Computed values

According to DFT (PBEsol), tetragonal Pd6CuAs (100) in I4/mmm, #139 (8.1 Å thin film) has a DOS near EF (about ±0.2 eV) of 0.795 states/eV per atom.

At the DFT (PBEsol) level, a (100) film of HfZrZn4 (thickness ≈ 8 Å, indexed as {11-20} in the underlying hexagonal cell, Li substituted for the outermost Zn) shows a DOS near EF (about ±0.2 eV) of 0.996 states/eV per atom.

According to HSE06 hybrid DFT, orthorhombic Ti3Ga (001) in Pmmn, #59 (10.2 Å thin film) has a DOS near EF (about ±0.2 eV) of 0.604 states/eV per atom.

At the HSE06 hybrid DFT level, a (110) film of CaPtZn3 (about 10 Å thick ({112} on the underlying tetragonal axes), with Li for the outermost Ca) shows a DOS near EF (about ±0.2 eV) of 0.301 states/eV per atom.

According to optB88-vdW, tetragonal Cs2NbCl4I2 (100) in I4/mmm, #139 (11.6 Å thin film) has a DOS near EF (about ±0.2 eV) of 1.292 states/eV per atom.

According to rVV10, trigonal Ti2AgAl3 in P3m1, #156 has a DOS near EF (about ±0.2 eV) of 0.726 states/eV per atom.

According to PBEsol+SOC, rhombohedral DyTlSe2 in R-3m, #166 has a DOS near EF (about ±0.2 eV) of 1.797 states/eV per atom, a largest on-site spin moment of 4.622 μB and a magnitude of the largest atomic orbital magnetic moment of 2.979 μB.

At the DFT (PBEsol) level, monoclinic Sc5SiS5 (100) in C2/m, #12 (16.5 Å thin film) shows a DOS near EF (about ±0.2 eV) of 0.297 states/eV per atom.

At the r2SCAN-L level, rhombohedral RuRh2Pd in R-3m, #166 shows a DOS near EF (about ±0.2 eV) of 1.048 states/eV per atom and a mean Fermi velocity ⟨vF⟩ of 4.907 10⁵ m/s.

At the TM level, orthorhombic Hf3Mo2Pd (010) in Cmmm, #65 (20.6 Å thin film) shows a DOS near EF (about ±0.2 eV) of 1.030 states/eV per atom.

At the HSE06 hybrid DFT level, a (0001) film of Rh2Pd3 (about 11 Å thick ({111} on the underlying cubic axes), with Ru for the outermost Rh) shows a DOS near EF (about ±0.2 eV) of 0.938 states/eV per atom.

At the HISS level, tetragonal Mg3HfNi4 (110) in P4/mmm, #123 (4.3 Å thin film) shows a DOS near EF (about ±0.2 eV) of 0.334 states/eV per atom.

According to vdW-DF3-opt2, the (100) surface of ScCoBN in P4/nmm (9.9 Å film) has a DOS near EF (about ±0.2 eV) of 0.456 states/eV per atom.

According to HSE12s, the (001) surface of Co2Ag2Cu in C2/m (5.5 Å film) has a DOS near EF (about ±0.2 eV) of 0.277 states/eV per atom, a spin polarization around the Fermi energy of 2.33 % and a largest on-site spin moment of 2.360 μB.

According to TM, a sheet of 1T-Ta2CS2 (3-layer-thick film) has a DOS near EF (about ±0.2 eV) of 0.275 states/eV per atom.

According to DFT (PBEsol), tetragonal CaY5Ru4 (110) in P4/mmm, #123 (9.6 Å thin film) has a DOS near EF (about ±0.2 eV) of 0.931 states/eV per atom.

According to DFT-LDA, orthorhombic IrCo6Ni5 (001) in Immm, #71 (5.2 Å thin film) has a DOS near EF (about ±0.2 eV) of 1.871 states/eV per atom, a spin polarization around the Fermi energy of -61.75 % and a largest on-site spin moment of 1.849 μB.

At the r2SCAN meta-GGA level, tetragonal Zr2AuGe2 in P4/mbm, #127 shows a DOS near EF (about ±0.2 eV) of 0.366 states/eV per atom.

According to r2SCAN+SOC, the (11-20) surface of SrGa5 in P6/mmm (6.8 Å film) has a DOS near EF (about ±0.2 eV) of 0.300 states/eV per atom.

According to BEEF-vdW, rhombohedral Sc2C (10-11) in R-3m, #166 (14.1 Å thin film) has a DOS near EF (about ±0.2 eV) of 0.889 states/eV per atom.

According to rVV10, a sheet of NbSe5 in Cmcm (1 layer) has a DOS near EF (about ±0.2 eV) of 0.359 states/eV per atom.

According to optB88-vdW, monoclinic ScHf5C6 (010) in C2/m, #12 (4.9 Å thin film) has a DOS near EF (about ±0.2 eV) of 0.539 states/eV per atom.

At the HSE06 hybrid DFT level, a (100) film of YFe4Ge2 (about 7 Å thick, with Si for the outermost Ge) shows a DOS near EF (about ±0.2 eV) of 0.433 states/eV per atom, a spin polarization around the Fermi energy of 8.27 % and a largest on-site spin moment of 2.994 μB.

According to BEEF-vdW, tetragonal FeZn2 (001) in I4_1/amd, #141 (21.8 Å thin film) has a DOS near EF (about ±0.2 eV) of 0.594 states/eV per atom, a spin polarization around the Fermi energy of -46.95 % and a largest on-site spin moment of 2.259 μB.

At the HSE06 hybrid DFT level, rhombohedral La2PtPd (11-20) in R-3m, #166 (6.3 Å thin film) shows a DOS near EF (about ±0.2 eV) of 0.502 states/eV per atom.

According to r2SCAN meta-GGA, the (100) surface of La2RuZn4 in P4/nmm (10.6 Å film) has a DOS near EF (about ±0.2 eV) of 0.470 states/eV per atom.

According to r2SCAN meta-GGA, orthorhombic MnB in Cmcm, #63 has a DOS near EF (about ±0.2 eV) of 0.317 states/eV per atom, a mean Fermi velocity ⟨vF⟩ of 3.369 10⁵ m/s, a spin polarization around the Fermi energy of 10.02 % and a largest on-site spin moment of 2.234 μB.

According to r2SCAN meta-GGA, the (101) surface of TaNb4Ga3 in I4/mcm (4.5 Å film) (remark: doubtful: the average over energy may be far from the value at the Fermi level itself, and can even change the other way) has a DOS near EF (about ±0.2 eV) of 0.757 states/eV per atom.

At the r2SCAN meta-GGA level, orthorhombic Pd2Bi (110) in Cmc2_1, #36 (10.1 Å thin film) shows a DOS near EF (about ±0.2 eV) of 0.519 states/eV per atom.

According to MS0, the (100) surface of ZrTiSi4 in Pmma (7.2 Å film) has a DOS near EF (about ±0.2 eV) of 0.375 states/eV per atom.

According to optB88-vdW, monoclinic Sr3Cu4Al2 (110) in C2/m, #12 (8.0 Å thin film) has a DOS near EF (about ±0.2 eV) of 0.631 states/eV per atom.

According to r2SCAN+D3(BJ), trigonal Pt2AuAg3 (0001) in P-3m1, #164 (14.1 Å thin film) (remark: doubtful) has a DOS near EF (about ±0.2 eV) of 0.360 states/eV per atom.